According to HSE06 at r²SCAN's lattice, O on As's site next to Si on Al's site in zinc-blende AlAs (F-43m) (charge 0, C3v symmetry) has an average O–Al bond length (3 bonds of the defect O, 64-site supercell, single k-point) of 1.895 angstrom and an average Si–As bond length (3 bonds of the defect Si, 64-site supercell, single k-point) of 2.441 angstrom.